Computed values

CrRh4Ir (Cmmm) | r2SCAN | Ir quadrupolar coupling magnitude 125 MHz | highest nuclear quadrupole resonance frequency of iridium 63.5 MHz
BaSrInGa (F-43m) | r2SCAN | net magnetic moment μ 0.0 Bohr magnetons per atom